Ca2YBiO6 in R3 was studied in r²SCAN, where its elastic stiffness constant C15 equals -6.0 GPa.